Task: estimate the DFT-HSE06 result for interstitial H near the interface of SiO2 on relaxed Si0.25Ge0.75(001) (0.6 Å into the Si0.25Ge0.75 from interface 2, bonded to 2 Si at charge +1, bonded to 1 Si at charge -1) (remark: one site in one model; a metastable level; its rebonding leaves an atom further out short of a bond; this method missed its lab check).
Answer: transition level above valence band of Si0.25Ge0.75 (+1/0) 0.55 eV, transition level below conduction band of Si0.25Ge0.75 (+1/0) 0.28 eV, transition level above valence band of amorphous SiO2 (+1/0) 4.93 eV and transition level below conduction band of amorphous SiO2 (+1/0) 2.54 eV